First-principles data

ordered Mg<sub>1.5</sub>Zn<sub>0.5</sub>OS (Pmm2) by DFT (PBEsol) (remark: doubtful: the cell and its end members may not have kept one structure) -> ΔH<sub>mix</sub> relative to Mg<sub>2</sub>OS (Pmmn) and Zn<sub>2</sub>OS (Pmmn) -35.09 meV atom⁻¹
PbSn (R-3m), -1% uniaxial strain along [1-100] by HSE06 hybrid DFT -> atomic volume 38.3 Å³/atom
SrPtSn2Si (I4mm) by HSE06 hybrid DFT -> frequency of the lowest Γ-point optical mode (negative values denote imaginary frequencies) 86.45 1/cm
Nb<sub>3</sub>CuAu<sub>2</sub>Zn<sub>6</sub> (Cmmm) by vdW-DF2 -> atomic volume 17.2 Å³/atom
SnGe2Si2 (Cm) by TPSS (remark: doubtful: it includes the strain energy of another functional's geometry) -> E<sub>form</sub> 0.08 eV/atom
Cd3HgSSe3 (Amm2) by LAK -> hole eff. mass (directional harmonic avg.) 0.213 m_e
LaCu<sub>2</sub>BiO<sub>2</sub>Se<sub>2</sub> (P4mm), +1% equibiaxial strain in (100) by rMS-RPBEl (remark: doubtful: the gap is so narrow that the bands may be crossed or inverted) -> computed lowest direct band-gap energy E<sub>dir</sub> 0.159 eV
SrNiRuGe<sub>2</sub> (I-4m2) by LDA (VWN) -> electronic density of states near the Fermi level (within about 0.2 eV) 0.381 states/eV per atom